Simulation summary

## MgO (space group Fm-3m), Re on Mg's site, net spin 2 μB at charge +3 and 3 μB at charge +2
HISS results
remark: such values missed their lab check
Eem for electron capture at q = +3 (vertical, if radiative): 5.04 eV
vertical optical transition energy for electron ionization at q = +2: 7.61 eV
vertical PL energy, valence band hole captured by the defect at q = +2: 0.20 eV
vertical photoionization energy for hole emission from charge state +3: 2.77 eV

## monoclinic HfO2 (space group P21/c), W_Hf–V_O center, on an O site with 3 Hf neighbours (mean bond length 2.08 Å), total moment 2 μB at q = +2 and 1 μB at q = +1, metastable geometry at q = +2 and +1
HSE06 hybrid DFT results
remark: such energies were too low in their lab check
Eem for electron capture at q = +2 (vertical, if radiative): 1.35 eV
vertical optical transition energy for electron ionization at q = +1: 3.33 eV

## zinc-blende SiGe (space group F-43m), Ir on Si's site, an ordered alloy, net spin 0 μB at charge +1 and 1 μB at charge 0
HSE06 hybrid DFT results
remark: such energies were too low in their lab check
Eem for electron capture at q = +1 (vertical, if radiative): 0.45 eV
vertical optical transition energy for electron ionization at q = 0: 0.70 eV
vertical PL energy, valence band hole captured by the defect at q = 0: 0.40 eV
vertical photoionization energy for hole emission from charge state +1: 0.65 eV

## cubic Y2O3 (space group Ia-3), N on O's site, net spin 1 μB at charge 0 and 0 μB at charge -1
HISS results
remark: such values missed their lab check
Eem for electron capture at q = 0 (vertical, if radiative): 2.07 eV
vertical optical transition energy for electron ionization at q = -1: 4.37 eV

## zincblende CdTe, Sb_Cd, total magnetic moment 1 μB for q = +2 and 0 μB for q = +1
DD-r2SCAN results
remark: such values missed their lab check
Eem for electron capture at q = +2 (vertical, if radiative): 1.37 eV
vertical photoionization energy for hole emission from charge state +2: 0.43 eV

## rutile GeO2 (space group P42/mnm), Ru_Ge, total magnetic moment 2 μB for q = 0 and 1 μB for q = -1
HSE06 hybrid DFT results
remark: such energies were too low in their lab check
Eem for electron capture at q = 0 (vertical, if radiative): 0.13 eV
vertical optical transition energy for electron ionization at q = -1: 1.61 eV
vertical PL energy, valence band hole captured by the defect at q = -1: 2.16 eV
vertical photoionization energy for hole emission from charge state 0: 3.65 eV

## zinc-blende GaAs (space group F-43m), Ga on As's site next to interstitial H, net spin 1 μB at charge 0 and 0 μB at charge -1
HISS results
remark: such values missed their lab check
Eem for electron capture at q = 0 (vertical, if radiative): 0.82 eV
vertical optical transition energy for electron ionization at q = -1: 1.39 eV
vertical PL energy, valence band hole captured by the defect at q = -1: 0.33 eV
vertical photoionization energy for hole emission from charge state 0: 0.90 eV

## anatase TiO2 (space group I41/amd), Cu on Ti's site, net spin 3 μB at charge 0 and 2 μB at charge -1
HSE06 hybrid DFT results
remark: the same atoms are lower as another defect; such energies were too low in their lab check
Eem for electron capture at q = 0 (vertical, if radiative): 1.76 eV